We ran HSE06 hybrid DFT on the (010) surface of Ba2SrTaO6 (space group C2/m) (12.1 Å film) and found that its DOS near EF (about ±0.2 eV) is 0.632 states/eV per atom.

We ran DFT-LDA on a neutral Al_{S} center (2-fold site) in Al₂S₃ (aluminium sulphide) (space group I4₁md) (40 atoms/cell) (remark: doubtful) and found that its computed largest spacing between adjacent energy levels near the Fermi level is 0.751 eV. Measurements on undoped Al2S3 (P61) find a band gap of 4.1 eV.

We ran GGA-PBEsol on a neutral Nb-on-Si antisite in NbWSiC3 (space group P3m1) (24-atom cell) (remark: doubtful: the average over energy may be far from the value at the Fermi level itself, and can even change the other way) and found that its DOS near EF (about ±0.4 eV) is 0.419 states/eV per atom.

We ran r2SCAN meta-GGA on ordered Nb₂Se₀.₂₅S₀.₇₅ (space group I4mm) (remark: doubtful: it includes the strain energy of another functional's geometry) and found that its formation enthalpy is -0.74 eV/atom.

We ran r2SCAN meta-GGA on a neutral Ga_{Zr} center in ZrGaSe (space group P4/nmm) (24 atoms/cell) and found that its DOS near EF (about ±0.4 eV) is 0.441 states/eV per atom.

We ran r2SCAN+rVV10 on the (110) facet of MoNi₂Al (space group P4/mmm) (3.8 Å slab) and found that its E_vac − EF is 4.49 eV.

When the (100) facet of PdAg₃ (space group Pmmn) (7.0 Å slab) is calculated with GGA-PBEsol, the surface formation energy is 1.14 J m⁻².

When Au₇Cu₂ (space group P6̄2m) is calculated with PET-OMAD-S (machine-learned potential), the formation enthalpy is 0.01 eV/atom.

When a Fe_{Zn} center in wolframite-type zinc molybdate (1/4 substitution) is calculated with r2SCAN meta-GGA, the substitution energy E_sub is 0.46 eV.

When a neutral Ti-on-Ir antisite in Ti3Ir2CuGaAl2 (space group Amm2) (27-atom cell, from the pure elements) is calculated with DFT-LDA (remark: doubtful: it includes the strain energy of another functional's geometry), the energy of formation is 2.39 eV.

We ran r2SCAN meta-GGA on a Pb_{W} center (11-fold site) in WAl₄ (space group P1) (1/6 substitution) and found that its DOS near EF (about ±0.4 eV) is 0.275 states/eV per atom.

When the (101) facet of Ba₃Cu₂O₆ (space group I4/mmm) (11.5 Å slab) is calculated with vdW-DF-cx, the computed band gap is 0.00 eV.